Ba4PI4Br (C2/m), under biaxial strain of +1.6% in the (100) plane, other dimensions fixed by DFT (r2SCAN) -> minimum optical phonon frequency ω_min at the Γ point (imaginary modes negative) 18.99 cm⁻¹, average ε∞ 3.682, n∞ (orientational average) 1.919
Na2In4I3Cl3 (C2) by DFT-PBEsol (remark: doubtful: the cell and its end members may not have kept one structure) -> energy of mixing ΔE_mix (reference states: NaIn2I3 and NaIn2Cl3, both in space group Immm) -11.99 meV/atom
SrCaZnS3 (C2/c) by TASK -> CBM effective mass 0.45 m0
Cr3Co4Ge2 (P-3m1) by HISS (remark: doubtful: the cell isn't fully relaxed) -> electronic density of states near the Fermi level (within about 0.2 eV) 0.354 states/eV per atom, spin polarisation near the Fermi level 12.37 %, maximum local spin moment 3.784 μB
Ti2GeC (R3m) by DFT-PBEsol -> minimum optical phonon frequency ω_min at the Γ point (imaginary modes negative) 121.6 cm⁻¹
Ti2TaAl5 (Pmmm) by hybrid DFT (HSE06) -> electronic density of states near the Fermi level (within about 0.2 eV) 0.252 states/eV per atom
B19 VPt by MACE-MPA-0 (machine-learned potential) -> minimum optical phonon frequency ω_min at the Γ point (imaginary modes negative) 75.84 cm⁻¹
ScRhCu2 (P4/mmm) by DFT-PBEsol (remark: without LO-TO splitting) -> top zone-centre optical mode 264 cm⁻¹
10H-ZnS, (11-20)-plane biaxial strain: -1.5% by DD-r2SCANH -> theoretical Eg^dir 3.998 eV [measured: unstrained ZnS (sphalerite, F-43m): band gap = 3.6 eV (at Γ)]
Hf3TiIr4 (Imm2) by DFT (r2SCAN) -> electronic density of states near the Fermi level (within about 0.2 eV) 0.591 states/eV per atom
pyrochlore Lu2V2O7, pressure: 9 GPa by PBEsol+DMFT -> largest lasting magnetic moment of any d shell in the paramagnetic regime 0.979 μB, highest instantaneous on-site magnetic moment of the d electrons 1.522 μB
Nb3Ru6Mn2Fe (Immm) by PET-OMat-S (machine-learned potential) -> cell volume per atom 15 Å^3/atom